Calculated properties

Q: What does PBEsol+DMFT give for BaH6NiZn (space group P-6m2)?
A: The largest long-lived d-shell local moment in the paramagnetic state is 0.011 μ_B, the largest instantaneous d-electron local moment is 0.788 μ_B and the quasiparticle mass enhancement is 1.020.

Q: What does PBEsol+DMFT give for As2SiTi3Zr3 (space group P-62m)?
A: The largest long-lived d-shell local moment in the paramagnetic state is 0.084 μ_B, the largest instantaneous d-electron local moment is 1.633 μ_B and the quasiparticle mass enhancement is 1.098.

Q: What does PBEsol+DMFT give for CrIr2 (space group Fmmm)?
A: The largest long-lived d-shell local moment in the paramagnetic state is 0.397 μ_B, the largest instantaneous d-electron local moment is 2.040 μ_B and the quasiparticle mass enhancement is 1.229.

Q: What does PBEsol+DMFT give for NbGa3 (space group I4/mmm)?
A: The largest long-lived d-shell local moment in the paramagnetic state is 0.078 μ_B, the largest instantaneous d-electron local moment is 1.713 μ_B and the quasiparticle mass enhancement is 1.087.

Task: estimate the PBEsol+DMFT result for Ti2Ag5Au (space group Cmmm).
Answer: largest long-lived d-shell local moment in the paramagnetic state 0.901 μ_B, largest instantaneous d-electron local moment 1.855 μ_B and quasiparticle mass enhancement 1.724

Task: estimate the PBEsol+DMFT result for MnSn4 (space group Fmmm).
Answer: largest long-lived d-shell local moment in the paramagnetic state 2.480 μ_B and largest instantaneous d-electron local moment 2.868 μ_B

Task: estimate the PBEsol+DMFT result for Ni5V (space group Cmmm).
Answer: largest long-lived d-shell local moment in the paramagnetic state 0.176 μ_B, largest instantaneous d-electron local moment 1.889 μ_B and quasiparticle mass enhancement 1.524

Q: What does PBEsol+DMFT give for CaN2Ti (space group P4/nmm)?
A: The largest long-lived d-shell local moment in the paramagnetic state is 0.067 μ_B and the largest instantaneous d-electron local moment is 1.352 μ_B.

Task: estimate the PBEsol+DMFT result for CoNiP4W2 (space group P-3m1).
Answer: largest long-lived d-shell local moment in the paramagnetic state 0.057 μ_B, largest instantaneous d-electron local moment 1.308 μ_B and quasiparticle mass enhancement 1.119

Q: What does PBEsol+DMFT give for CoMn4PdTa6 (space group I4/mmm)?
A: The largest long-lived d-shell local moment in the paramagnetic state is 0.900 μ_B, the largest instantaneous d-electron local moment is 1.777 μ_B and the quasiparticle mass enhancement is 1.735.

Task: estimate the PBEsol+DMFT result for PtPdNi4 (space group F-43m) (on the lattice of MnPdNi4).
Answer: largest long-lived d-shell local moment in the paramagnetic state 0.522 μ_B, largest instantaneous d-electron local moment 1.041 μ_B and quasiparticle mass enhancement 2.696

Task: estimate the PBEsol+DMFT result for TiCuAl2 (space group P4/mmm).
Answer: largest long-lived d-shell local moment in the paramagnetic state 0.160 μ_B, largest instantaneous d-electron local moment 1.675 μ_B and quasiparticle mass enhancement 1.142

Q: What does PBEsol+DMFT give for HfNbS4 (space group P-6m2)?
A: The largest long-lived d-shell local moment in the paramagnetic state is 0.301 μ_B, the largest instantaneous d-electron local moment is 1.693 μ_B and the quasiparticle mass enhancement is 1.227.

Task: estimate the PBEsol+DMFT result for CoIr4Ni (space group P4/mmm).
Answer: largest long-lived d-shell local moment in the paramagnetic state 0.595 μ_B, largest instantaneous d-electron local moment 1.601 μ_B and quasiparticle mass enhancement 1.395

Task: estimate the PBEsol+DMFT result for Fe3Ni3Sb2As (space group P-6) (remark: not the ground state).
Answer: largest long-lived d-shell local moment in the paramagnetic state 2.101 μ_B and largest instantaneous d-electron local moment 2.491 μ_B

Task: estimate the PBEsol+DMFT result for AlCo7 (space group Fm-3m) (-1.5% uniaxial strain along [001]).
Answer: largest long-lived d-shell local moment in the paramagnetic state 0.737 μ_B, largest instantaneous d-electron local moment 1.648 μ_B and quasiparticle mass enhancement 2.087

Task: estimate the PBEsol+DMFT result for Mo2N3TiZr6 (space group C2/m).
Answer: largest long-lived d-shell local moment in the paramagnetic state 0.115 μ_B, largest instantaneous d-electron local moment 1.790 μ_B and quasiparticle mass enhancement 1.060

Task: estimate the PBEsol+DMFT result for L12 TiCo3 (space group Pm-3m).
Answer: largest long-lived d-shell local moment in the paramagnetic state 0.374 μ_B, largest instantaneous d-electron local moment 1.616 μ_B and quasiparticle mass enhancement 1.692

Task: estimate the PBEsol+DMFT result for As2CoLaNi (space group I-4m2) (-1% uniaxial strain along [001]).
Answer: largest long-lived d-shell local moment in the paramagnetic state 0.450 μ_B, largest instantaneous d-electron local moment 1.419 μ_B and quasiparticle mass enhancement 1.574

Task: estimate the PBEsol+DMFT result for TiCu2 (space group P6/mmm).
Answer: largest long-lived d-shell local moment in the paramagnetic state 0.182 μ_B, largest instantaneous d-electron local moment 1.671 μ_B and quasiparticle mass enhancement 1.168

Task: estimate the PBEsol+DMFT result for ordered MnAl0.75In0.25 (space group I4/mmm).
Answer: largest long-lived d-shell local moment in the paramagnetic state 2.853 μ_B and largest instantaneous d-electron local moment 3.169 μ_B

Q: What does PBEsol+DMFT give for Ni2In-type dicobalt germanide?
A: The largest long-lived d-shell local moment in the paramagnetic state is 0.413 μ_B, the largest instantaneous d-electron local moment is 1.464 μ_B and the quasiparticle mass enhancement is 1.627.

Task: estimate the PBEsol+DMFT result for Co2FeSi (space group Fm-3m) (+2.25% biaxial strain in the (001) plane).
Answer: largest long-lived d-shell local moment in the paramagnetic state 2.524 μ_B and largest instantaneous d-electron local moment 2.728 μ_B

Q: What does PBEsol+DMFT give for Ba2FeLaO6 (space group Fm-3m) (on the lattice of Ba2ScFeO6)?
A: The largest long-lived d-shell local moment in the paramagnetic state is 2.794 μ_B and the largest instantaneous d-electron local moment is 3.063 μ_B.

Task: estimate the PBEsol+DMFT result for Ag3V (space group Pm-3m).
Answer: largest long-lived d-shell local moment in the paramagnetic state 3.556 μ_B and largest instantaneous d-electron local moment 3.667 μ_B

Task: estimate the PBEsol+DMFT result for C2CuN2O2 (space group P-1) (remark: not the ground state).
Answer: largest long-lived d-shell local moment in the paramagnetic state 0.817 μ_B and largest instantaneous d-electron local moment 0.923 μ_B

Task: estimate the PBEsol+DMFT result for MgSc2Rh (space group P4mm) (at 6 GPa).
Answer: largest long-lived d-shell local moment in the paramagnetic state 0.045 μ_B, largest instantaneous d-electron local moment 1.071 μ_B and quasiparticle mass enhancement 1.013

Task: estimate the PBEsol+DMFT result for SbSiTi (space group P4/nmm).
Answer: largest long-lived d-shell local moment in the paramagnetic state 0.103 μ_B, largest instantaneous d-electron local moment 1.646 μ_B and quasiparticle mass enhancement 1.115

Task: estimate the PBEsol+DMFT result for Hf3N4V (space group Pmmm) (on the lattice of Hf3TiN4).
Answer: largest long-lived d-shell local moment in the paramagnetic state 2.076 μ_B and largest instantaneous d-electron local moment 2.484 μ_B

Q: What does PBEsol+DMFT give for B2Fe2Ni (space group P2/m)?
A: The largest long-lived d-shell local moment in the paramagnetic state is 0.989 μ_B, the largest instantaneous d-electron local moment is 1.963 μ_B and the quasiparticle mass enhancement is 2.500.

Q: What does PBEsol+DMFT give for HfNiGe (space group Pnma)?
A: The largest long-lived d-shell local moment in the paramagnetic state is 0.032 μ_B, the largest instantaneous d-electron local moment is 1.010 μ_B and the quasiparticle mass enhancement is 1.157.

Q: What does PBEsol+DMFT give for ordered Fe3Sn0.5Ge0.5 (space group P4/mmm) (on the lattice of Fe6AlGe)?
A: The largest long-lived d-shell local moment in the paramagnetic state is 1.671 μ_B and the largest instantaneous d-electron local moment is 2.255 μ_B.